| Formula | Case | Theory | Remark | Result |
|---|---|---|---|---|
| the reaction RhF6(g) + 4 [Al(CH3)2Cl]2(g) + 9/2 H2(g) → RhAl(s) + 4 Al(CH3)Cl2(g) + 3 Al(CH3)F2(g) + 9 CH4(g) | - | ωB97M-V with measured sublimation enthalpies and rev-vdW-DF2's formation energy of the solid | this method missed its lab check | enthalpy of reaction at 298 K -19.94 eV |
| B/P co-doped amorphous silica (3 B and 2 P per 14 Si, Si28B6P4O75 supercell) | reaction Si-O + HF → Si-F + H-O of one molecule with one Si-O bond, at the bond giving the lowest saddle point located | r2SCAN on r2SCAN+rVV10 geometries | barely checked against measurements; the glass is a bond-switching model; probably about 0.2 eV too low, to judge by coupled cluster on molecules | E_act with respect to the molecule's most favorable state next to the bond 0.89 eV |
| interstitial H in a TiN(001)/a-HfO2/TiN(001) stack with an excess of 5.2 O per nm² | 9.9 Å from the outermost electrode plane at interface 1, in a-HfO2, 8.6×10¹³ cm⁻² | LAK | one site in one model | defect charge state in electronic equilibrium with the electrode 1 e; electron transfer to the electrode from the defect (QTAIM/Bader), number of electrons 0.36; net Bader charge of the H atom 0.63 e |
| amorphous-phase InGaZnO4 | Ga atom (bonded to 4 O; 3.68 Å from the defect) at an O vacancy (charge +2; the missing O was bonded to 2 In and 1 Ga; nearest metals In at 2.3 Å, Ga at 2.9 Å, In at 3.0 Å, Ga at 3.7 Å and Ga at 3.8 Å) | LAK on r2SCAN geometries | such values missed their lab check; a learned potential made the glass | gallium-71 quadrupolar coupling C_Q -9.6 MHz |